formula, symmetry, system, theory, surface formation energy [J m-2]
barium indium niobate(1 1 0) surface, Fm-3m, 2 O termination above Ba2InNbO2, DFT-r2SCAN, 1.37
V2CP MAX phase(10-10) surface, -, P (out of V2P) termination above 2 V (out of V2P) and 2 C, DFT-r2SCAN, 1.85